First-principles data

pristine (0001) facet of α-phase Al2O3, Cl atom (in Cl3Si; bonded to Si) of the adsorbed product of the step SiCl3* → SiCl2* + Cl* (earlier: Si2Cl6 dissociates at its bond to SiCl3; SiCl3 = trichlorosilyl), coverage 0.73 per nm² by r2SCAN on r2SCAN+rVV10 geometries (remark: the product may have lower forms) => ground-state q_Bader(Cl) -0.74 e, Bader charge of Cl with the core hole (hole charge included) 0.01 e, screening electrons gained by the adsorbate with the core hole (Bader count, which overstates charge transfer) 0.15
bare TiN(100), Cl atom (bonded to Sn, and to Ti of the surface; one of 4 alike) of intact adsorbed SnCl4, coverage 0.86 per nm² by r2SCAN on r2SCAN+rVV10 geometries => ground-state q_Bader(Cl) -0.69 e, Bader charge of Cl with the core hole (hole charge included) -0.03 e, screening electrons gained by the adsorbate with the core hole (Bader count, which overstates charge transfer) 0.42
clean monoclinic HfO2(-111) slab, Cl atom (bonded to 2 Hf of the surface) of reacted WCl6 (split into Cl5W (on Hf and O) and Cl (on Hf)), coverage 0.76 per nm² by r2SCAN on r2SCAN+rVV10 geometries (remark: other products may be lower) => ground-state q_Bader(Cl) -0.67 e, Bader charge of Cl with the core hole (hole charge included) 0.03 e, screening electrons gained by the adsorbate with the core hole (Bader count, which overstates charge transfer) 0.16
bare Rh(111), Cl atom (bonded to W) of intact adsorbed WCl5, coverage 1.01 per nm² by r2SCAN on r2SCAN+rVV10 geometries (remark: includes a rearrangement of the slab; may be in another magnetic state; at best metastable, as a reacted form is lower) => ground-state q_Bader(Cl) -0.52 e
adsorbate-free Pt (111) facet, Cl atom (in Cl3Si; bonded to Si, and to Pt of the surface) of reacted SiHCl3 (split into Cl3Si (on Pt) and H (on Pt)), coverage 0.94 per nm² by r2SCAN on r2SCAN+rVV10 geometries (remark: other products may be lower) => ground-state q_Bader(Cl) -0.66 e, Bader charge of Cl with the core hole (hole charge included) -0.05 e, screening electrons gained by the adsorbate with the core hole (Bader count, which overstates charge transfer) 0.57
clean Ge(100)-p(2×2) with buckled dimers, Cl atom (bonded to Al; one of 2 alike) of intact adsorbed AlCl3, coverage 0.78 per nm² by r2SCAN on r2SCAN+rVV10 geometries => ground-state q_Bader(Cl) -0.80 e, Bader charge of Cl with the core hole (hole charge included) 0.02 e, screening electrons gained by the adsorbate with the core hole (Bader count, which overstates charge transfer) 0.27, range (max − min) of Cl 2p3/2 shifts over like atoms in the initial-state approximation 0.33 eV
OH/H-terminated Si(100)-(2×1) (one of each per dimer, all OH on the same side of the dimer row), Cl atom (bonded to Ga; one of 3 alike) of intact adsorbed GaCl3, coverage 0.85 per nm² by r2SCAN on r2SCAN+rVV10 geometries (remark: the surface is metastable, as it has a lower form) => ground-state q_Bader(Cl) -0.59 e, Bader charge of Cl with the core hole (hole charge included) 0.10 e, screening electrons gained by the adsorbate with the core hole (Bader count, which overstates charge transfer) 0.11, range (max − min) of Cl 2p3/2 shifts over like atoms in the initial-state approximation 0.23 eV
trimethylsilylated α-cristobalite SiO2(101) (2.4 OSiMe3/nm², 2.4 OH/nm²), Cl atom (in Cl2OS; bonded to S; Cl-S 2.06 Å) of reacted SOCl2 (turned into CH3Cl2OS (with CH3 from the slab, on Si)), coverage 0.61 per nm² by r2SCAN on r2SCAN+rVV10 geometries (remark: one of several forms of this termination; other products may be lower; less sure, as electrons probably drifted into a level that the hole pulls down) => Bader charge of Cl with the core hole (hole charge included) 0.23 e, screening electrons gained by the adsorbate with the core hole (Bader count, which overstates charge transfer) 0.26
adsorbate-free Mo (110) facet, Cl atom (bonded to 3 Mo of the surface; one of 2 alike) of reacted AlMeCl2 (split into CH3Al (on Mo) and 2 × Cl (on Mo)), coverage 0.89 per nm² by r2SCAN on r2SCAN+rVV10 geometries (remark: other products may be lower) => ground-state q_Bader(Cl) -0.65 e, Bader charge of Cl with the core hole (hole charge included) -0.13 e, screening electrons gained by the adsorbate with the core hole (Bader count, which overstates charge transfer) 0.53
hexagonal WC in P-6m2, #187, Cl(i) diffusion, at rest Cl takes a site of C and pushes that atom out, at the highest saddle for diffusion in three dimensions, Cl next to 4 C and 4 W by r2SCAN => net Bader charge of chlorine -0.66 e, V_Bader(Cl) 10.5 Å^3
hydroxylated monoclinic ZrO2(-111), with 4.5 bridging OH per nm², Cl atom (bonded to Cl, and to Zr of the surface; accepting an H bond from O) of intact adsorbed Cl2, coverage 0.75 per nm² by r2SCAN on r2SCAN+rVV10 geometries (remark: at best metastable, as a reacted form is lower; a bond of the surface opens; less sure, as electrons probably drifted into a level that the hole pulls down) => Bader charge of Cl with the core hole (hole charge included) 0.11 e, screening electrons gained by the adsorbate with the core hole (Bader count, which overstates charge transfer) 0.39
bare (001) surface of C54-TiSi2, Cl atom (bonded to Ti of the surface) of reacted WCl5 (split into Cl4W (on Si and Ti) and Cl (on Ti)), coverage 0.64 per nm² by r2SCAN on r2SCAN+rVV10 geometries (remark: the thin slab distorts; the surface is metastable, as it has a lower form; other products may be lower) => ground-state q_Bader(Cl) -0.63 e, Bader charge of Cl with the core hole (hole charge included) -0.01 e, screening electrons gained by the adsorbate with the core hole (Bader count, which overstates charge transfer) 0.45
hexagonal Ta2AlC in P63/mmc, #194, chlorine trapped by the aluminum vacancy, Cl next to 3 Ta by r2SCAN => net Bader charge of chlorine -0.87 e, V_Bader(Cl) 17.8 Å^3
adsorbate-free Ir (111) facet, Cl atom (bonded to 3 Ir of the surface) of the adsorbed product of the step WCl5 → WCl4* + Cl*, coverage 0.98 per nm² by r2SCAN on r2SCAN+rVV10 geometries (remark: the product may have lower forms) => ground-state q_Bader(Cl) -0.35 e, Bader charge of Cl with the core hole (hole charge included) 0.02 e, screening electrons gained by the adsorbate with the core hole (Bader count, which overstates charge transfer) 0.70
bare NiSi(010), in the setting Pnma, whose b is the shortest axis, Cl atom (bonded to Ge, and to Ni of the surface; one of 2 alike) of intact adsorbed GeCl4, coverage 0.89 per nm² by r2SCAN on r2SCAN+rVV10 geometries (remark: the thin slab distorts; the surface is metastable, as it has a lower form; partly dissociated, with a bond stretched by over 18%; at best metastable, as a reacted form is lower) => ground-state q_Bader(Cl) -0.57 e, Bader charge of Cl with the core hole (hole charge included) -0.02 e, screening electrons gained by the adsorbate with the core hole (Bader count, which overstates charge transfer) 0.56, range (max − min) of Cl 2p3/2 shifts over like atoms in the initial-state approximation 0.09 eV
tetragonal NbAl3 in I4/mmm, #139, interstitial Cl (Cl(i)), another low site, Cl next to 5 Al and 1 Nb, host Al displaced off the lattice sites, 1.43 Å from the nearest ideal Al site by r2SCAN => net Bader charge of chlorine -1.46 e, V_Bader(Cl) 18.0 Å^3
TiAlN2 in I41/amd, interstitial Cl, another low site, Cl takes a site of N and pushes that atom out, Cl next to 3 Al and 3 Ti and 5 N, host N displaced off the lattice sites, 0.10 Å from the nearest ideal N site by r2SCAN => net Bader charge of chlorine -1.02 e, V_Bader(Cl) 15.7 Å^3
tetragonal MoSi2 in I4/mmm, #139, interstitial Cl (Cl(i)), most stable site, Cl next to 2 Mo and 6 Si by r2SCAN => net Bader charge of chlorine -1.14 e, V_Bader(Cl) 13.7 Å^3
bare (101) surface of anatase TiO2, Cl atom (bonded to Al, and to Ti of the surface; one of 2 alike) of intact adsorbed AlCl3, coverage 0.86 per nm² by r2SCAN on r2SCAN+rVV10 geometries => ground-state q_Bader(Cl) -0.77 e, Bader charge of Cl with the core hole (hole charge included) 0.01 e, screening electrons gained by the adsorbate with the core hole (Bader count, which overstates charge transfer) 0.16
OH-terminated bixbyite In2O3(111) with a bridging OH density of 3.4 nm⁻², Cl atom (bonded to In of the surface) of reacted HfCl4 (split into Cl3Hf (on In and O) and Cl (on In)), coverage 0.56 per nm² by r2SCAN on r2SCAN+rVV10 geometries (remark: other products may be lower) => ground-state q_Bader(Cl) -0.66 e, Bader charge of Cl with the core hole (hole charge included) 0.05 e, screening electrons gained by the adsorbate with the core hole (Bader count, which overstates charge transfer) 0.25
fluorinated wurtzite ZnO(10-10) with 11.9 F per nm², Cl atom (in Cl3Ti; bonded to Ti; one of 2 alike) of reacted TiCl4 (split into Cl3Ti (on F, O and Zn) and Cl (on Zn)), coverage 0.75 per nm² by r2SCAN on r2SCAN+rVV10 geometries (remark: the surface is metastable, as it has a lower form; other products may be lower) => ground-state q_Bader(Cl) -0.47 e, Bader charge of Cl with the core hole (hole charge included) 0.13 e, screening electrons gained by the adsorbate with the core hole (Bader count, which overstates charge transfer) 0.32, range (max − min) of Cl 2p3/2 shifts over like atoms in the initial-state approximation 0.22 eV